compound, space group, case, theory, remark, result
monoclinic HfO2, P21/c, "interstitial N next to interstitial N, charge -1, Ci symmetry, atom: the other of the defect's two N, with 1 N and 3 Hf as neighbours", DFT (r2SCAN), -, highest local vibrational mode (LVM) frequency with only this atom allowed to move 1461 cm^-1; Einstein-oscillator wavenumber ν̃_E for one atom vibrating along its second-stiffest axis in an otherwise rigid lattice 564 cm^-1; Einstein wavenumber along the softest principal axis (all other atoms fixed) 389 cm^-1
β-Si₃N₄, -, "N_Si, charge -2, C1 symmetry, atom: the defect's N, with 2 N as neighbours", DFT (r2SCAN), "the defect has a further local mode, which wasn't calculated", highest local vibrational mode (LVM) frequency with only this atom allowed to move 719 cm^-1; Einstein-oscillator wavenumber ν̃_E for one atom vibrating along its second-stiffest axis in an otherwise rigid lattice 677 cm^-1; Einstein wavenumber along the softest principal axis (all other atoms fixed) 323 cm^-1
4H-SiC, -, "Oᵢ-Be_Si associate, 4H polytype, charge -2, Cs symmetry, atom: the defect's O, with 1 C, 1 Be and 1 Si as neighbours", DFT (r2SCAN), -, highest local vibrational mode (LVM) frequency with only this atom allowed to move 897 cm^-1; Einstein-oscillator wavenumber ν̃_E for one atom vibrating along its second-stiffest axis in an otherwise rigid lattice 555 cm^-1; Einstein wavenumber along the softest principal axis (all other atoms fixed) 271 cm^-1
alpha-quartz SiO2, P3221, "interstitial C, charge -2, C1 symmetry, atom: the defect's C, with 1 O and 2 Si as neighbours", HSE06 at r2SCAN's lattice, -, highest local vibrational mode (LVM) frequency with only this atom allowed to move 1018 cm^-1
Si, -, "Nᵢ, charge -1, C2 symmetry, atom: the defect's N, with 2 Si as neighbours", DFT (r2SCAN), -, highest local vibrational mode (LVM) frequency with only this atom allowed to move 1096 cm^-1; Einstein-oscillator wavenumber ν̃_E for one atom vibrating along its second-stiffest axis in an otherwise rigid lattice 350 cm^-1; Einstein wavenumber along the softest principal axis (all other atoms fixed) 119 cm^-1
InGaZnO4, P2/m, "interstitial O, Ga and Zn ordered in rows, charge -2, C1 symmetry, atom: the defect's O, with 1 Ga and 3 Zn as neighbours", PBEsol at r2SCAN's lattice, "the defect has a further local mode, which wasn't calculated; may depend on the cell's size and k-points", highest local vibrational mode (LVM) frequency with only this atom allowed to move 574 cm^-1
HfSiO₄, I4₁/amd, "V_O-F_O associate, charge -2, Cs symmetry, atom: the defect's F, with 2 Hf, 1 O and 1 Si as neighbours", PBEsol at r2SCAN's lattice, -, highest local vibrational mode (LVM) frequency with only this atom allowed to move 418 cm^-1